DFT results

ωB97X-D3(BJ) run on gaseous SiPh(OMe)⁺, doublet, cation of: methoxo(phenyl)silicon finished: zero-point energy = 3.674 eV
ωB97X-D3(BJ) run on gaseous SiBr(NMe2)2, name: bromobis(dimethylamido)silicon finished: zero-point energy = 4.578 eV
ωB97X-D3(BJ) run on gaseous SnCpCl3⁺, doublet, cation of: trichloro(cyclopentadienyl)tin finished: zero-point energy = 2.368 eV
ωB97X-D3(BJ) run on gaseous SnF3I⁺, doublet, cation of: trifluoroiodotin finished: zero-point energy = 0.180 eV, lowest harmonic wavenumber = 57 cm-1, highest harmonic wavenumber = 728 cm-1
ωB97X-D3(BJ) run on gaseous ZnMe2(NCMe)⁻, doublet, anion of: (acetonitrile)dimethylzinc (remark: the ion is at best metastable) finished: zero-point energy = 3.089 eV
ωB97X-D3(BJ) run on gaseous AcOMe, name: methyl acetate finished: zero-point energy = 2.462 eV
ωB97X-D3(BJ) run on gaseous SiF2, name: silicon difluoride finished: zero-point energy = 0.128 eV
ωB97X-D3(BJ) run on gaseous SiHFClI, name: chlorofluoroiodosilane finished: zero-point energy = 0.402 eV, lowest harmonic wavenumber = 136 cm-1, highest harmonic wavenumber = 2333 cm-1
ωB97X-D3(BJ) run on gaseous SiMe(OH)3, name: trihydroxy(methyl)silane finished: zero-point energy = 2.186 eV
ωB97X-D3(BJ) run on gaseous NbH5⁻, doublet, anion of: niobium pentahydride finished: zero-point energy = 0.741 eV, lowest harmonic wavenumber = 178 cm-1, highest harmonic wavenumber = 1776 cm-1
ωB97X-D3(BJ) run on gaseous AsH2(OtBu)⁺, doublet, cation of: (tert-butoxy)arsine (remark: the ion is at best metastable) finished: zero-point energy = 3.880 eV
ωB97X-D3(BJ) run on gaseous MoO2Cl, name: chlorodioxomolybdenum finished: zero-point energy = 0.198 eV
ωB97X-D3(BJ) run on gaseous Mg(NCO)2⁻, doublet, anion of: bis(isocyanato)magnesium finished: zero-point energy = 0.703 eV, lowest harmonic wavenumber = 28 cm-1, highest harmonic wavenumber = 2324 cm-1
ωB97X-D3(BJ) run on gaseous HfF4, name: hafnium tetrafluoride finished: zero-point energy = 0.214 eV, lowest harmonic wavenumber = 163 cm-1, highest harmonic wavenumber = 675 cm-1
ωB97X-D3(BJ) run on gaseous SrCl2⁺, doublet, cation of: strontium dichloride finished: zero-point energy = 0.048 eV
ωB97X-D3(BJ) run on gaseous Si(OMe)3(OCH2CF3)⁺, doublet, cation of: trimethoxy(2,2,2-trifluoroethoxy)silane finished: zero-point energy = 4.787 eV
ωB97X-D3(BJ) run on gaseous SiOF(OH)⁻, doublet, anion of: fluoro(hydroxo)oxosilicon finished: zero-point energy = 0.536 eV, lowest harmonic wavenumber = 216 cm-1, highest harmonic wavenumber = 3873 cm-1
ωB97X-D3(BJ) run on gaseous AlMe(NEt2), name: (diethylamido)(methyl)aluminium finished: zero-point energy = 4.777 eV
ωB97X-D3(BJ) run on gaseous ZrCpH⁻, quartet, anion of: (cyclopentadienyl)hydridozirconium (remark: a ground state's spin is unsure) finished: zero-point energy = 2.328 eV
ωB97X-D3(BJ) run on gaseous MoO2Cl2(NHMe2), name: dichloro(dimethylamine)dioxomolybdenum finished: zero-point energy = 2.910 eV
ωB97X-D3(BJ) run on gaseous InMe2Ph, name: dimethyl(phenyl)indium finished: zero-point energy = 4.401 eV
ωB97X-D3(BJ) run on gaseous SiF2(OSiMe3)⁺, singlet, rearranged, cation of: difluoro(trimethylsiloxo)silicon finished: zero-point energy = 3.345 eV
ωB97X-D3(BJ) run on gaseous SnH3(SMe)⁻, doublet, anion of: trihydrido(methanethiolato)tin finished: zero-point energy = 1.521 eV
ωB97X-D3(BJ) run on gaseous CrO2Me2, name: dimethyldioxochromium finished: zero-point energy = 2.149 eV
ωB97X-D3(BJ) run on gaseous GaO2⁻, singlet, anion of: gallium dioxide finished: zero-point energy = 0.136 eV
ωB97X-D3(BJ) run on gaseous CaMe2, name: dimethylcalcium finished: zero-point energy = 1.780 eV
ωB97X-D3(BJ) run on gaseous Mo(MeCp)(NO)⁻, quartet, anion of: (methylcyclopentadienyl)(nitrosyl)molybdenum finished: zero-point energy = 3.211 eV
ωB97X-D3(BJ) run on gaseous SnH2(NMe2), name: (dimethylamido)dihydridotin finished: zero-point energy = 2.575 eV
ωB97X-D3(BJ) run on gaseous S(OH)(OiPr), name: hydroxo(isopropoxo)sulfur finished: zero-point energy = 3.120 eV
ωB97X-D3(BJ) run on gaseous FeBr⁻, quintet, anion of: iron monobromide finished: zero-point energy = 0.013 eV, harmonic wavenumber = 212 cm-1
ωB97X-D3(BJ) run on gaseous Ba(OH)⁻, singlet, anion of: hydroxobarium finished: zero-point energy = 0.312 eV
ωB97X-D3(BJ) run on gaseous ReS2⁺, triplet, cation of: rhenium disulfide (remark: a ground state's spin is unsure) finished: zero-point energy = 0.089 eV